Computed values

Formula & Space group & Case & experimental value & Theory & Remark & Calculated band gap [eV] \\
\hline
Pb2HgS2I2 & C2/m & (010) slab, 4.4 Å thick film & - & HISS & - & 3.43 \\
Cd4ZnS4Se & Imm2 & - & - & DFT-PBEsol & - & 0.92 \\
Ba2LaRuS5O & I4mm & - & - & DFT-HSE06 & not the ground state; doubtful & 0.23 \\
Mo3WRh8 & Cm & - & - & DFT-HSE06 & - & 0.00 \\
CuIn6Sb2 & P-62m & - & - & DFT-PBEsol & - & 0.00 \\
Mo2C & Pnnm & - & Mo2C (phase not stated): band gap = 0 eV (a metal, no gap) & DFT-r2SCAN & - & 0.00 \\
Sc3GaN4 & C2/m & (010) slab, 7.8 Å thick film & - & mBEEF & - & 1.09 \\
Pd2NiAu & P4/mmm & (110) slab, 7.9 Å thick film & - & PBEsol+DMFT & - & 0.00 \\